Simulation summary

DFT (r2SCAN) predicts that a (101) slab of intermetallic MnAu₄Ag (space group P4/mmm) (film 6.3 angstroms in thickness) (remark: not the ground state) has a density of electronic states g(E) within roughly 0.2 eV on either side of the Fermi level of 0.331 states/eV per atom, a near-E_F spin polarization of -7.90 % and a maximum local spin moment of 4.375 μB.
DFT (r2SCAN) gives intermetallic TaCoNi₂ (space group I4̄m2) a density of electronic states g(E) within roughly 0.2 eV on either side of the Fermi level of 0.819 states/eV per atom and a mean Fermi speed of 2.493 10⁵ m/s.
optB88-vdW gives a (001) slab of strontium phosphide (Sr₂P) (space group Fd3̄m) (film 9.3 angstroms in thickness) a density of electronic states g(E) within roughly 0.2 eV on either side of the Fermi level of 0.571 states/eV per atom.
HISS predicts that a (110) slab of ordered In₀.₅Ga₀.₅As₀.₅Sb₀.₅ (space group P4mm) (film 16.1 angstroms in thickness) has a density of electronic states g(E) within roughly 0.2 eV on either side of the Fermi level of 0.204 states/eV per atom.
DFT (PBEsol) predicts that the (100) surface of Ni3Sn2Sb (space group Cmcm) (5.9 Å film) (remark: doubtful) has a density of electronic states g(E) within roughly 0.2 eV on either side of the Fermi level of 0.480 states/eV per atom.
DFT (PBEsol) gives the (110) surface of Sc3RhAu2 (space group P4/mmm) (9.3 Å film) (remark: doubtful) a density of electronic states g(E) within roughly 0.2 eV on either side of the Fermi level of 0.689 states/eV per atom.
DFT (LDA) gives the (010) surface of Cu7Zn2Ga2 (space group Imm2) (5.4 Å film) (remark: doubtful) a density of electronic states g(E) within roughly 0.2 eV on either side of the Fermi level of 0.414 states/eV per atom.
SOGGA gives a (110) slab of intermetallic Nb₈Pt (roughly 14 Å in thickness, outermost Nb sites occupied by Ta) a density of electronic states g(E) within roughly 0.2 eV on either side of the Fermi level of 0.938 states/eV per atom.
hybrid DFT (HSE06) gives CmPd₃ (space group Pm3̄m) (remark: not the ground state) a density of electronic states g(E) within roughly 0.2 eV on either side of the Fermi level of 0.204 states/eV per atom, a near-E_F spin polarization of -1.68 % and a maximum local spin moment of 6.808 μB.
DFT (r2SCAN) gives a (0001) slab of intermetallic MgGa₂ (≈10-Å-thick layer) (remark: doubtful) a density of electronic states g(E) within roughly 0.2 eV on either side of the Fermi level of 0.373 states/eV per atom.
DFT (PBEsol) gives a (0001) slab of intermetallic Rh₃In₄ (space group R3̄m) (film 21.7 angstroms in thickness) a density of electronic states g(E) within roughly 0.2 eV on either side of the Fermi level of 0.486 states/eV per atom.
optB88-vdW gives a (100) slab of TiNb₃C₂N₂ (space group I4/mmm) (film 10.9 angstroms in thickness) a density of electronic states g(E) within roughly 0.2 eV on either side of the Fermi level of 0.418 states/eV per atom.